orthorhombic Rb2ZnO2 (rubidium zinc oxide) (Ibam, orthorhombic); GW (G0W0 from r2SCAN); theoretical lowest direct band-gap energy E_dir 3.931 eV